{"compound": "tetragonal SrMg₃SiN₄", "space_group": "I4₁/a", "method": "r2SCANh", "calculated minimum direct energy gap [eV]": 4.22, "calculated band gap with SOC [eV]": 3.87, "volumetric mass density [g cm⁻³]": 3.64, "energy above the lowest-energy combination of other phases [meV atom⁻¹]": -49, "measured": "band gap 3.9 eV (approximate)"}
{"compound": "stannite Cu₂ZnSiTe₄", "space_group": "I-42m", "method": "HSE", "calculated minimum direct energy gap [eV]": 1.11, "calculated band gap with SOC [eV]": 0.80, "measured": "band gap 1.47 eV (stannite, 300 K, direct)"}
{"compound": "3R-copper indium oxide", "method": "r2SCAN+U", "calculated minimum direct energy gap [eV]": 1.65}
{"compound": "orthorhombic antimony triselenide", "method": "HSE", "calculated minimum direct energy gap [eV]": 1.44, "measured": "smallest direct gap 1.22 eV"}
{"compound": "rhombohedral NaInS₂", "space_group": "R-3m", "method": "HSE", "calculated minimum direct energy gap [eV]": 3.05}
{"compound": "tetragonal CaSnF₄", "space_group": "P4/nmm", "method": "HSE", "calculated minimum direct energy gap [eV]": 4.62, "calculated band gap with SOC [eV]": 4.46}
{"compound": "rhombohedral Ba₃ZnO₄", "space_group": "R-3c", "method": "HSE", "calculated minimum direct energy gap [eV]": 3.49, "calculated band gap with SOC [eV]": 3.45, "volumetric mass density [g cm⁻³]": 6.04, "energy above the lowest-energy combination of other phases [meV atom⁻¹]": 34}
{"compound": "orthorhombic Ag₂SiTe₂S", "space_group": "Cmc2₁", "method": "HSE", "calculated minimum direct energy gap [eV]": 1.63, "calculated band gap with SOC [eV]": 1.23}
{"compound": "monoclinic BeAl₂SiN₄", "space_group": "Pc", "method": "r²SCAN", "calculated minimum direct energy gap [eV]": 5.74}
{"compound": "monoclinic Ca₂FeNbO₆", "space_group": "P2₁/c", "method": "HSE", "calculated minimum direct energy gap [eV]": 3.59, "calculated band gap with SOC [eV]": 3.52}
{"compound": "monoclinic Rb₂Sb₄S₇", "space_group": "P2₁/c", "method": "HSE", "calculated minimum direct energy gap [eV]": 1.94, "calculated band gap with SOC [eV]": 1.84}
{"compound": "trigonal MgZrN₂", "space_group": "P3m1", "method": "r²SCAN", "calculated minimum direct energy gap [eV]": 3.40}
{"compound": "orthorhombic rubidium metaphosphate", "space_group": "Pnma", "method": "HSE", "calculated minimum direct energy gap [eV]": 6.84}
{"compound": "tetragonal ordered Hf₀.₅Zr₀.₅O₂", "space_group": "P-4m2", "method": "HSE", "calculated minimum direct energy gap [eV]": 6.04, "calculated band gap with SOC [eV]": 5.96}
{"compound": "cubic TiV₂O₇", "space_group": "Pa-3", "method": "HSE", "calculated minimum direct energy gap [eV]": 3.52, "volumetric mass density [g cm⁻³]": 2.78, "energy above the lowest-energy combination of other phases [meV atom⁻¹]": -42}
{"compound": "CuIn2AsS2", "space_group": "I-4m2", "method": "HSE", "calculated minimum direct energy gap [eV]": 0.70, "volumetric mass density [g cm⁻³]": 5.04, "energy above the lowest-energy combination of other phases [meV atom⁻¹]": 34}
{"compound": "A-lanthana", "method": "r2SCANh", "calculated minimum direct energy gap [eV]": 5.16, "calculated band gap with SOC [eV]": 5.03, "volumetric mass density [g cm⁻³]": 6.61, "energy above the lowest-energy combination of other phases [meV atom⁻¹]": -471, "measured": "band gap 6.0 eV (approximate), density 6.51 g/cm³ (hexagonal, X-ray); La2O3 (C-form, Ia-3): optical gap 5.6 eV (film, onset of strong absorption, UV absorption edge)"}
{"compound": "orthorhombic NaMg₂F₅", "space_group": "Cmcm", "method": "HSE", "calculated minimum direct energy gap [eV]": 8.49}
{"compound": "CsCuO2", "space_group": "Cmcm", "method": "HSE", "calculated minimum direct energy gap [eV]": 3.34, "calculated band gap with SOC [eV]": 3.07, "volumetric mass density [g cm⁻³]": 4.29, "energy above the lowest-energy combination of other phases [meV atom⁻¹]": -32}
{"compound": "tetragonal Zr₃GeO₈", "space_group": "I-42m", "method": "HSE", "calculated minimum direct energy gap [eV]": 5.97, "volumetric mass density [g cm⁻³]": 6.03, "energy above the lowest-energy combination of other phases [meV atom⁻¹]": 6}
{"compound": "tetragonal Ga₂TeS₂", "space_group": "I4₁md", "method": "HSE", "calculated minimum direct energy gap [eV]": 3.17, "calculated band gap with SOC [eV]": 2.94}
{"compound": "monoclinic Cd₂Zn₂TeSe₃", "space_group": "C2", "method": "r2SCANh", "calculated minimum direct energy gap [eV]": 1.82, "calculated band gap with SOC [eV]": 1.67, "volumetric mass density [g cm⁻³]": 5.55, "energy above the lowest-energy combination of other phases [meV atom⁻¹]": 28}
{"compound": "PrGeO", "space_group": "R-3m", "method": "HSE", "remark": "4f levels left out", "calculated minimum direct energy gap [eV]": 1.34, "calculated band gap with SOC [eV]": 1.19}
{"compound": "orthorhombic Ba₂ThO₄", "space_group": "Pbam", "method": "HSE", "calculated minimum direct energy gap [eV]": 4.69}